Computed values

At the r²SCAN level, a 2D form of Nb$_2$S$_2$SeTe (remark: doubtful) shows an electron work function of 5.8 eV.